According to r²SCAN+rVV10, the reaction O-H* + Si3H8 → O-SiH2(SiH3)* + SiH4 (first ligand exchange) on α-cristobalite SiO2(101) with 4.9 single silanols per nm² (1.63 nm² cell) has a vacuum-referenced highest occupied level of the unreacted slab of -8.31 eV, a vacuum-referenced LUMO level of the slab prior to the reaction of -1.59 eV, an out-of-plane dipole moment change per cell from the starting surface to the transition state (outward positive) of -0.18 e Å and a Hirshfeld (stockholder) charge of the reacting O atom in the transition structure of -0.18 e.